1. CoPt$_{3}$Cu$_{2}$ (space group Cmmm): DFT (r2SCAN) average QTAIM charge of Co 0.67 e, average QTAIM charge of Pt -0.48 e, average QTAIM charge of Cu 0.38 e
2. SrTcH$_{9}$ (space group P6$_{3}$/mmc): DFT (r2SCAN) electric field gradient V$_{zz}$ at Sr -1.55 ×10²¹ V/m², η$_{Q}$(Sr) 0.00, magnitude of C$_{Q}$(Sr) 11.4 MHz, highest ν$_{NQR}$(Sr) 1.90 MHz, electric field gradient V$_{zz}$ at Tc 2.03 ×10²¹ V/m², η$_{Q}$(Tc) 0.00
3. Sr$_{3}$AcSb$_{2}$N (space group Immm): r2SCAN+rVV10 average QTAIM charge of Sr 1.41 e, average QTAIM charge of Ac 1.73 e, average QTAIM charge of Sb -2.00 e, average QTAIM charge of N -1.97 e
4. Y$_{11}$Si$_{10}$ (space group I4/mmm): DFT (r2SCAN) magnetisation μ$_{0M}$ 0.015 T, spin polarization at the Fermi level 4 %
5. LaSiTe$_{3}$ (space group P2$_{1}$/c): r2SCAN+rVV10 density-of-states mass of conduction electrons 1.3 m0, CB effective density of states at 300 K 3.6e+19 per cm³, energy separation between the two lowest conduction bands 0.00 eV, hole effective mass m$_{p}$* 0.93 m0, hole DOS mass m$_{dh}$ 1.9 m0, effective DOS N$_{v}$ (T = 300 K) 6.4e+19 per cm³
6. InSnSb (space group P3m1): r2SCAN+rVV10 unscreened Drude plasma energy 6.30 eV, lowest unscreened intraband plasma energy over electric-field directions 6.17 eV, lowest plasmon excitation energy 13.56 eV, plasmonic quality factor −ε$_{1}$/ε$_{2}$ at 633 nm 1.1, solar absorptance α$_{s}$ (opaque) 21 %, visible light transmittance of a 10 nm film 13 %
7. Y$_{6}$Mg$_{2}$ON (space group Fm-3m): DFT (r2SCAN) optical absorption per unit volume of a small spherical particle in water between 400 and 700 nm 18 μm²/μm³, optical absorption per unit volume of a small spherical particle in water between 700 and 1350 nm 6.9 μm²/μm³
8. GaP$_{2}$O$_{6}$F (space group C2/c): r2SCAN shifted to the HSE06 gap E$_{onset}$ (direct absorption, α = 1/μm) 7.66 eV, theoretical absorption threshold measured from the band-gap energy 0.75 eV, E$_{onset}$ (direct absorption, α = 10/μm) 8.25 eV, absorption coefficient at 589 nm from direct transitions 0.00 per μm, ideal solar cell efficiency for a 0.5 μm thick absorber with direct absorption only 0.0 %
9. La$_{3}$Rh (space group Pnma): DFT (r2SCAN) La-5d N(E$_{F}$) per eV per La atom 0.98, La-4f N(E$_{F}$) per eV per La atom 0.090, Rh-4d N(E$_{F}$) per eV per Rh atom 0.24
10. Ag2GeSiS4 (space group Pmn21): DFT (r2SCAN) average QTAIM charge of Ag 0.46 e, average QTAIM charge of Ge 0.93 e, average QTAIM charge of Si 2.65 e, average QTAIM charge of S -1.12 e
11. GdCuSb$_{2}$ (space group P4/nmm): DFT (r2SCAN) DOS(E$_{F}$) 0.30 per eV per atom
12. Ba$_{2}$Ca$_{6}$Pt (space group Fm-3m): DFT (r2SCAN) optical absorption per unit volume of a small spherical particle in water between 400 and 700 nm 51 μm²/μm³, optical absorption per unit volume of a small spherical particle in water between 700 and 1350 nm 9.5 μm²/μm³